Calculated properties

Task: estimate the WC result for SnSi3O8 [C2/m, No. 12] (-0.5% biaxial strain in the (100) plane).
Answer: volume 8.9 Å3/atom